With r²SCAN, we obtain for the (010) facet of CrB-type MnB (Mn termination above B) a surface energy of 2.3 J/m2.
Calculations on the (110) facet of Sr₂GeSe₂S₂ in Ama2, no. 40 (Se termination above S) with r2SCAN+rVV10 yield a surface energy of 0.5 J/m2.
Calculations on the (010) facet of Ba₂Ta₂O₇ in Cmcm, no. 63 (2 O termination above Ba) with r²SCAN yield a surface energy of 0.4 J/m2.
With r²SCAN, we obtain for the (201̄) facet of Cr₅Se₈ in C2/m, no. 12 (Se termination above Cr, Se and Se) a surface energy of 0.3 J/m2.
Calculations on the (111) facet of α-Li₂O (Li termination above O) with r²SCAN yield a surface energy of 0.7 J/m2.
Calculations on the (110) facet of SrGaMoO₅ in C2/c, no. 15 (O termination above Sr) with r2SCAN+U yield a surface energy of 0.7 J/m2.
Calculations on the (110) facet of Pt₃Pb₂Se₂ in Cmcm, no. 63 (Se termination above Pb) with r²SCAN yield a surface energy of 0.4 J/m2.
With r²SCAN, we obtain for the (11-20) surface of Gd6MoO12 in R-3 (ending in Gd over O) a surface energy of 1.2 J/m2.
With r²SCAN, we obtain for the (110) facet of clinopyroxene ZnSiO₃ in C2/c, no. 15 (O termination above Zn) a surface energy of 0.9 J/m2.
With r²SCAN, we obtain for the (100) facet of Mg₅TiZn₆ in Cmmm, no. 65 (Mg₅TiZn₆ termination above Mg₅TiZn₆) a surface energy of 1.0 J/m2.
With r²SCAN, we obtain for the (010) facet of Cd₂ZnS₃ in Imm2, no. 44 (CdS termination above ZnS) a surface energy of 0.5 J/m2.
With r²SCAN, we obtain for the (100) facet of Sc₆InS₄ in Cmcm, no. 63 (Sc₆InS₄ termination above Sc₆InS₄) a surface energy of 1.3 J/m2.
With r²SCAN, we obtain for the (100) facet of CaFe2O4-type BaGd₂O₄ (half a plane of Ba termination above O) a surface energy of 0.9 J/m2.
With r²SCAN, we obtain for the (110) facet of Cr₂AlB₂ MAB phase (Cr termination above B) a surface energy of 3.2 J/m2.
With r²SCAN, we obtain for the (001) facet of FeSbTe in P2₁/c, no. 14 (SbTe termination above 2 Fe) a surface energy of 0.5 J/m2.
Calculations on the (100) facet of orthorhombic MnCoSi (Mn termination above Co) with r²SCAN yield a surface energy of 2.2 J/m2.
With r²SCAN, we obtain for the (201) surface of CoSi2 in Cmce (ending in Si over Co2Si2) a surface energy of 1.8 J/m2.
With r²SCAN, we obtain for the (001) facet of alpha-NaSbS₂ (NaSbS₂ termination above NaSbS₂) a surface energy of 0.2 J/m2.
With r²SCAN, we obtain for the (011̄2) facet of Li₂(BH₄)(NH₂) in R3̄, no. 148 (H (out of HN) termination above half a plane of H, H, N (out of HN) and LiH₄) a surface energy of 0.1 J/m2.
Calculations on the (111) facet of PtHg₂ in P4/mmm, no. 123 (PtHg₂ termination above PtHg₂) with r²SCAN yield a surface energy of 0.7 J/m2.
With r2SCAN+U, we obtain for the (102̄) facet of Tutton's salt Cs₂Mn(SO₄)₂·6H₂O (H termination above H and H) a surface energy of 0.2 J/m2.
With r²SCAN, we obtain for the (010) facet of AuSnIrS₃ in Cmcm, no. 63 (Au termination above Sn) a surface energy of 0.5 J/m2.
Calculations on the (0001) surface of ScZr2N3 in P-3m1 (ending in half a plane of Sc over N) with r²SCAN yield a surface energy of 2.8 J/m2.
Calculations on the (001) facet of BaWS₄ in P2₁/c, no. 14 (S termination above S and S) with r2SCAN+rVV10 yield a surface energy of 0.2 J/m2.
Calculations on the (001) facet of DyBi₂O₄Br in P4/mmm, no. 123 (half a plane of Br termination above Bi) with r²SCAN yield a surface energy of 0.4 J/m2.
Calculations on the (001) facet of MnP-type MoAs (As termination above Mo) with r²SCAN yield a surface energy of 1.9 J/m2.
With r²SCAN, we obtain for the (110) facet of V₃CrMn₄ in P4/mmm, no. 123 (V₃CrMn₄ termination above V₃CrMn₄) a surface energy of 2.1 J/m2.
With r2SCAN+rVV10, we obtain for the (100) facet of Ba₂SnSbSe₅ in Cmc2₁, no. 36 (half a plane of Ba₂SnSbSe₅ termination above Ba₂SnSbSe₅) a surface energy of 0.5 J/m2.
With r²SCAN, we obtain for the (100) facet of Bi₆ZnO₈(SO₄)₂ in C2, no. 5 (O termination above O) a surface energy of 0.5 J/m2.
With r²SCAN, we obtain for the (001) facet of CuAl₃P₂Se₂ in P4̄m2, no. 115 (half a plane of Cu termination above Se) a surface energy of 0.3 J/m2.
With r2SCAN+U, we obtain for the (001) surface of Dy2Co(SO4)2(TeO3)2 in P-1 (ending in Dy over O) a surface energy of 0.8 J/m2.
With r2SCAN+rVV10, we obtain for the (001) facet of PdSeO₃ in P2₁/m, no. 11 (Se termination above 2 O) a surface energy of 0.2 J/m2.